Q: What does HSE06-D3(BJ)//r2SCAN+rVV10 with a CCSD(T) cluster correction give for the reaction O-H* + Si2Cl6 → O-SiCl3* + SiHCl3 (first ligand exchange; SiCl3 = trichlorosilyl) on OH-terminated α-cristobalite SiO$_{2}$(101) with 4.9 OH nm⁻² as single silanols (1.63 nm² cell) (remark: r2SCAN+rVV10 missed its lab check on barriers; a higher saddle may lie on the way)?
A: The activation barrier (from the adsorbed state) is 1.64 eV, the transition-state energy (relative to the separated reactants) is 0.97 eV, the reverse barrier (from the adsorbed products) is 2.92 eV and the overall barrier (largest rise from any state to a later one, desorption included) is 1.64 eV.

Task: estimate the rev-vdW-DF2//r2SCAN+rVV10 result for the reaction AlCl3(g) → AlCl2* + Cl* (dissociative adsorption; AlCl2 goes to the N rest atom and Cl to the Ga adatom) at an adatom and the nearest rest atom (bare Ga and bare N) on clean Ga-adatom GaN(000-1)-(2×2) surface (1.05 nm² cell) (remark: r2SCAN+rVV10 missed its lab check on barriers).
Answer: activation barrier (from the adsorbed state) 0.60 eV, transition-state energy (relative to the separated reactants) -3.39 eV and reverse barrier 0.92 eV

Q: What does RPBE//r2SCAN+rVV10 give for the ligand transfer F* + Si(CH3)4 → CH3* + SiF(CH3)3, which hands CH3 to a top Zr atom (originally bonded to 6 F) on β-ZrF$_{4}$(-111) slab (1.80 nm² cell) (remark: r2SCAN+rVV10 missed its lab check on barriers)?
A: The activation barrier (from the adsorbed state) is 2.09 eV, the transition-state energy (relative to the separated reactants) is 2.46 eV, the reverse barrier (from the adsorbed products) is 1.41 eV and the overall barrier (largest rise from any state to a later one, desorption included) is 2.46 eV.

Task: estimate the r2SCAN+rVV10 result for the etch step (*Si)2GeCl2 → the surface without it + GeCl2(g) (GeCl2 leaving; once the site has reacted with 1 Cl2; Ge in place of the reacting Si atom) on Si(100)-(2×1) slab fully Cl-capped at the dimers, one Cl per dimer atom (1.18 nm² cell) (remark: this method missed its lab check on barriers; includes the strain of a crowded layer).
Answer: activation barrier 1.10 eV and reverse barrier (from the adsorbed products) 0.70 eV

Q: What does rev-vdW-DF2//r2SCAN+rVV10 give for the reaction N-H* + MoO2Br2 → N-MoO2Br* + HBr on a-Si$_{3}$N$_{4}$ slab terminated by NH$_{2}$ (4.3 nm⁻²) and NH (4.3 nm⁻²) (1.16 nm² cell) (remark: r2SCAN+rVV10 missed its lab check on barriers; its edge-sharing tetrahedra may be unusually reactive; one patch of a glass that a learned potential made; the slab has a lower form)?
A: The activation barrier (from the adsorbed state) is 0.49 eV and the transition-state energy (relative to the separated reactants) is -0.85 eV.

Q: What does rev-vdW-DF2//r2SCAN+rVV10 give for the reaction SiHCl3(g) → SiHCl2* + Cl* (dissociative adsorption; SiHCl2 goes to the Ge atom and Cl to the Si atom) at the two atoms of one dimer (bare Ge and bare Si) on H-terminated Ge(001)-(2×1) except at the reaction site (2.56 nm² cell) (remark: r2SCAN+rVV10 missed its lab check on barriers)?
A: The activation barrier (from the adsorbed state) is 0.34 eV, the transition-state energy (relative to the separated reactants) is -0.05 eV, the reverse barrier is 1.76 eV and the overall barrier (largest rise from any state to a later one) is 0.34 eV.

Q: What does RPBE//r2SCAN+rVV10 give for the reaction imidazole → N2C3H3* + H* (by N-H scission, with the H going to the surface's N) on clean TiN(100) surface (1.16 nm² cell) (remark: r2SCAN+rVV10 missed its lab check on barriers; its electronic state is in doubt)?
A: The activation barrier (from the adsorbed state) is 1.14 eV.

Q: What does optB88-vdW//r2SCAN+rVV10 give for the reaction SiMe2(nBu)(NMe2) → C8H20NSi* + H* (by C-H scission; SiMe2(nBu)(NMe2) = butyl(dimethylamino)dimethylsilane) on clean (110) surface of molybdenum (1.12 nm² cell) (remark: r2SCAN+rVV10 missed its lab check on barriers; crowded by its periodic images)?
A: The activation barrier (from the adsorbed state) is 0.50 eV and the transition-state energy (relative to the separated reactants) is -1.00 eV.

Q: What does RPBE//r2SCAN+rVV10 give for the reaction SiCl4(g) → SiCl3* + Cl* (dissociative adsorption) at two neighbouring atoms of a step's edge (bare C and bare C) on 4H-polytype SiC, (0001) surface with bilayer steps, remaining dangling bonds terminated by H (2.62 nm² cell) (remark: r2SCAN+rVV10 missed its lab check on barriers; a spin crossing wasn't calculated)?
A: The activation barrier (from the adsorbed state) is 1.97 eV, the transition-state energy (relative to the separated reactants) is 2.18 eV, the reverse barrier is 1.96 eV and the overall barrier (largest rise from any state to a later one) is 2.18 eV.

Q: What does optB88-vdW//r2SCAN+rVV10 give for the reaction MoCl5 → MoCl5* (between the inhibitors) at a full inhibitor layer of butylamine (bound by BuNH2 → C4H10N* + ½ H2; 6.1 per nm²), less one molecule per cell, on clean (110) surface of tungsten (1.48 nm² cell) (remark: not checked against measurements; the adsorbed precursor is ionized, so this holds only at about one per cell; the top may be a constrained point on the way into the layer)?
A: The activation barrier (from the adsorbed state) is 0.84 eV.

Task: estimate the r2SCAN+rVV10 result for the reaction O-H* + (O)2HfCl2* → (O)3HfCl* + HCl (later ligand exchange; following O-H* + HfCl4 → O-HfCl3* + HCl and then O-H* + O-HfCl3* → (O)2HfCl2* + HCl; the grafted Hf is bonded to two O and two OH of the surface) on hydroxylated α-Al2O3(0001), with 15.3 bridging OH per nm² (1.37 nm² cell) (remark: this method missed its lab check on barriers; no saddle was found).
Answer: activation barrier 1.30 eV and overall barrier (largest rise from any state to a later one, desorption included) 1.30 eV

Q: What does r2SCAN+rVV10 give for the reaction RuO4 → RuO4* (between the inhibitors) at a full inhibitor layer of butylphosphonic acid (bound by BuPO3H2 → PC4H10O3* + ½ H2; 5.7 per nm²), less one molecule per cell, on bare Ru(0001) (1.57 nm² cell) (remark: not checked against measurements; other bonds change too; the adsorbed precursor is ionized, so this holds only at about one per cell; the reference layer relaxed to a lower form; the top may be a constrained point on the way into the layer)?
A: The activation barrier (from the adsorbed state) is 0.01 eV.

Q: What does RPBE//r2SCAN+rVV10 give for the ligand transfer F* + Si(CH3)4 → CH3* + SiF(CH3)3, which hands CH3 to a top In atom (originally bonded to 3 O and 3 F) on fluorinated bixbyite In$_{2}$O$_{3}$(111) with 3.4 F/nm² (1.78 nm² cell) (remark: r2SCAN+rVV10 missed its lab check on barriers)?
A: The activation barrier (from the adsorbed state) is 2.10 eV, the transition-state energy (relative to the separated reactants) is 2.40 eV, the reverse barrier (from the adsorbed products) is 1.54 eV and the overall barrier (largest rise from any state to a later one, desorption included) is 2.40 eV.

Task: estimate the RPBE//r2SCAN+rVV10 result for the etch step CH3F(g) → CH3 (on 1 Pt) + F (on 1 Pt) (CH3F breaking its C-F bond) on bare platinum (111) facet (1.07 nm² cell) (remark: not checked against measurements; its electronic state is in doubt).
Answer: activation barrier (from the adsorbed state) 2.05 eV, transition-state energy (relative to the separated reactants) 2.23 eV, reverse barrier 1.78 eV and overall barrier (largest rise from any state to a later one) 2.23 eV